Compound & Symmetry & Case & Theory & Result \\
\hline
ordered SnTaTe0.25Se0.75 & I4mm, no. 107 & - & r2SCAN+rVV10+SOC & mean atomic volume 23.2 Å^3/atom \\
NiCu6Zn & P4/mmm, no. 123 & +1.5% equibiaxial strain in (001), other strain components zero & r2SCAN meta-GGA & near-Fermi-level density of states (DOS, window half-width ≈ 0.2 eV) 0.348 states/eV per atom; strain energy per atom 4.712 meV/atom; mean in-plane stress σ∥ (positive = tensile) 4.659 GPa \\
Hf2FePtSb2 & I-42d, no. 122 & - & DFT (PBEsol) & calculated electronic band gap 1.15 eV \\
Y2Zn2Cd & P4/mbm, no. 127 & - & r2SCAN meta-GGA & bulk modulus B0 66 GPa \\
ordered W0.75Mo0.25O3 & I4mm, no. 107 & - & HSE06 hybrid DFT & mean atomic volume 13.9 Å^3/atom \\
VCrP & P-31m, no. 162 & - & r2SCAN+rVV10 & E_f -0.18 eV/atom \\
ZnTe & P63mc & started as P63mc (form 2) & PET-OMAD-S (machine-learned potential) & E − E(P63mc, form 1) 0.580 meV/atom \\
SrHfPb2O6 & F-43m, no. 216 & - & PBE0 & calculated electronic band gap 4.97 eV \\